Task: estimate the r2SCAN result for Sm2Li2Ge3 in Cmcm, orthorhombic.
Answer: states at the Fermi level per eV per atom of its element (Sm 5d) 0.33, states at the Fermi level per eV per atom of its element (Ge 4s) 0.009 and states at the Fermi level per eV per atom of its element (Ge 4p) 0.16

Q: What does r2SCAN give for Ru5WV2 in Pbam, orthorhombic?
A: The resistivity times mean free path along worst axis is 20.2 ×10⁻¹⁶ Ω m².